Calculated properties

compound  symmetry  functional  reflectance (450 nm) [%]  reflectance (550 nm) [%]  reflectance (633 nm) [%]  reflectance (650 nm) [%]
NiNSe  No. 14  r2SCAN+rVV10  35  47  48  47
Y2PdSi  No. 38  DFT (r2SCAN)  44  50  52  51
RuTa3S6  No. 182  DFT (r2SCAN)  34  35  35  36
La6CoRh  No. 148  DFT (r2SCAN)  57  58  60  61
LaRh3Sb  Imma  DFT (r2SCAN)  51  56  59  59
AgGaAl  No. 12  DFT (r2SCAN)  77  73  73  73
CuGaO2  No. 122  DFT (r2SCAN)  10  10  10  10
W3Rh2Ir3  No. 71  DFT (r2SCAN)  65  63  64  65
Pd6InSb2  No. 189  DFT (r2SCAN)  50  58  62  64
La2Rh2PtSi3  No. 38  DFT (r2SCAN)  40  44  49  49
Ti2V2Pd  No. 139  DFT (r2SCAN)  49  62  63  64
Ta6Nb5Au  No. 71  DFT (r2SCAN)  52  59  66  66